1. non-crystalline InGaZnO<sub>4</sub>, O atom (neighbours Zn at 1.90 Å (which has 3 O), Zn at 1.96 Å (4 O), In at 2.15 Å (6 O), In at 2.35 Å (6 O)), pristine, quenched model 8, 1 eV broadening, energies calibrated against the measured ZnO peak: r2SCAN with a full core hole (remark: not checked against measurements; a learned potential made the glass) peak absorption cross section at the oxygen K edge (1st peak out of 4) 1.12 Mb, O K-edge XAS peak cross-section (peak 2 of 4) 0.75 Mb, maximum cross-section of the 3rd of 4 peaks in the O K-edge absorption spectrum 0.50 Mb, O K-edge NEXAFS peak height (absolute cross section, 4th of 4 peaks) 0.39 Mb